First-principles data

r2SCAN gives RhSn2 in I4/mcm a color coordinate L* of 79, an a* of -1, a CIE b* of 8 and a metric chroma C*_ab of 8.
r2SCAN predicts that Ca3Zn4Si4 in Immm has a color coordinate L* of 79, an a* of -1, a CIE b* of -2 and a metric chroma C*_ab of 2.
r2SCAN gives PdRuTe4 in P21/c a color coordinate L* of 74, an a* of 0.00, a CIE b* of 0.00 and a metric chroma C*_ab of 1.
r2SCAN gives Ca6Si2Bi in Immm a color coordinate L* of 70, an a* of 2, a CIE b* of -10 and a metric chroma C*_ab of 11.